Simulation summary

crystal; symmetry; case; theory; remark; calculated band gap [eV]; measured
NiPS3; C2/m; -; rev-vdW-DF2; -; 0.36; band gap 1.6 eV (monoclinic, approximate)
trigonal HfSSe; #156; -; HSE06; -; 1.25; -
orthorhombic ScAlN2; #33; biaxially strained by -1.5% in the (100) plane; LDA; -; 2.20; -
SnSb2Te4; -; nanosheet, biaxial strain ε∥ = +0.8%; HSE06; doubtful: the step to a band edge, which was taken from another method's bands, may not hold here; 0.88; -
beta1-NiZn; -; +1% axial strain along [110] at fixed cross-section; r²SCAN; -; 0.00; -
ilmenite-type LiTaO3; R-3; -; HSE06@PBE; -; 6.30; LiTaO3 (R3c): band gap 4.7 eV
trigonal HfSiC2; #156; P3m1 site ordering, fraction of unlike pairs = 12%; optB88-vdW; -; 0.77; -
tetragonal PbZrO2Br2; #99; -; LDA; -; 1.78; -
orthorhombic Pd3Au3Sn2; #38; -; WC; -; 0.00; -
hexagonal TiMo2N3; #187; -; LDA; -; 0.00; -
orthorhombic InAlN2; #31; -; HSE06; -; 2.07; Al0.5In0.5N (alloy, wurtzite, P63mc): optical gap 2.56 eV (film, sputtered on sapphire, degenerate n-type 10^20-10^21 cm-3, Burstein-Moss shifted)
trigonal Al3P2As; #156; +2.25% biaxial strain in (10-10), no Poisson relaxation; GW (G0W0 from LDA); -; 1.74; -
tetragonal NaLaPb2O6; #123; -; WC; -; 0.00; -
W4SeS7; Cm; -2.4% biaxial strain in the (100) plane, other dimensions held; PBE; -; 0.88; -
rhombohedral HgCdTe2; #166; -; LDA; -; 0.00; -
tetragonal Pb5STe4; #139; biaxially strained by +1% in the (001) plane; AM05; -; 0.52; -